First-principles data

Within HSE06, cubic potassium arsenide (space group No. 225) is found to have a calculated band gap Eg of 1.40 eV.

rhombohedral tin monoxide (space group No. 161) was studied in rev-vdW-DF2, where its ΔEf equals -1.31 eV/atom. In the lab, SnO (romarchite, P4/nmm) shows a formation enthalpy of -285.8 kJ/mol.

trigonal NaCo2CrS4 (space group No. 156) was studied in r2SCAN, where its net magnetic moment μ equals 0.00 μ_B/atom.

Within r2SCAN, tetragonal UZrN2 (space group No. 141) is found to have a ΔEf of -1.72 eV/atom.